Q: What does HISS give for N_O point defect close to the interface of amorphous SiO₂ on amorphous InGaZnO₄ (1.3 Å into the amorphous InGaZnO4 from interface 1, at a site bonded to 1 Ga + 2 In) (remark: one site in one model; shallow levels aren't counted; includes a wider rearrangement of the stack; a lower state of another sort isn't counted; a more oxidized form may be more stable)?
A: The most stable defect charge state with the Fermi energy at the amorphous InGaZnO₄ valence-band edge is 5 e and the stable charge state with the Fermi level at the conduction band minimum of a-InGaZnO₄ is -1 e.